Q: What does r²SCAN-L give for Hf$_2$Mn$_3$Ga (space group R$\bar{3}$m)?
A: The mean atomic volume is 14.4 A^3/atom.

Q: What does HSE give for Mg$_3$BeZn$_2$S$_6$ (space group Cm) (remark: doubtful: it includes the strain energy of another functional's geometry)?
A: The formation energy from the elements is -1.24 eV/atom.

Task: estimate the GGA-PBEsol result for SrBaO$_4$ (space group C2/m).
Answer: m$_h$* (harmonic average over directions) 2.859 m₀, VRH shear modulus G 41.29 GPa, Young's modulus (Voigt–Reuss–Hill average) 105.9 GPa, Poisson's ratio (Voigt–Reuss–Hill average) 0.282 and longitudinal wave velocity of the polycrystalline aggregate 5.028 km s⁻¹

Task: estimate the r²SCAN+rVV10 result for In$_2$Cu$_3$ (space group R$\bar{3}$m) (remark: doubtful: it includes the strain energy of another functional's geometry).
Answer: formation energy from the elements 0.26 eV/atom

Q: What does MACE-MPA-0 (machine-learned potential) give for SnSi3S8 (space group C2)?
A: The VRH shear modulus G is 15.17 GPa, the Young's modulus (Voigt–Reuss–Hill average) is 37.58 GPa, the Poisson's ratio (Voigt–Reuss–Hill average) is 0.239, the longitudinal wave velocity of the polycrystalline aggregate is 4.154 km s⁻¹, the transverse elastic wave velocity in the polycrystal is 2.433 km s⁻¹ and the elastic-constant Debye temperature T$_D$ is 275.4 K.

Q: What does r²SCAN give for Ga$_6$AlAs$_6$Sb (space group R3m) (-1.5% biaxial strain in the (11-20) plane)?
A: The mean atomic volume is 23.1 A^3/atom.

Q: What does GW (G0W0 from r²SCAN) give for Se$_2$Br (space group C2/m) (on the lattice of Se2Cl)?
A: The calculated band gap is 1.13 eV.

Task: estimate the rVV10 result for Mn$_2$Ir$_4$TlAl (space group P4/mmm) (remark: not the ground state).
Answer: net magnetization 0.78 μ_B/atom

Q: What does HSE06+D3(BJ) give for C12H16Cl2AgN4O8 (space group P-1)?
A: The average DOS within approximately ±0.4 eV of the Fermi level is 0.066 states/eV per atom.

Task: estimate the HSE06+D3 result for C$_4$H$_{10}$F$_4$SiS$_2$ (space group P2$_1$/c).
Answer: conduction-band effective mass 1.37 m₀

Q: What does HSE give for SrNi$_2$Ge$_2$ (space group I4/mmm)?
A: The average DOS within approximately ±0.4 eV of the Fermi level is 0.449 states/eV per atom.

Q: What does HSE give for Al2Ga2S5Se (space group C2) (-0.75% biaxial strain in the (001) plane)?
A: The longest Se bond length in the first coordination shell is 2.559 Å and the ε$_⊥$ (normal to the (001) plane) is 0.463 %.